Simulation summary

Q: What does LDA give for single-layer α-In₂Se₃-structured In₂SeTe₂ with atomic planes Se/In/Te/In/Te from the bottom up (top-tetrahedral reversed form strained to the lattice of the bottom-tetrahedral polar form) (remark: not checked against measurements)?
A: The voltage of the top-side vacuum with respect to the bottom-side vacuum is 1.262 V.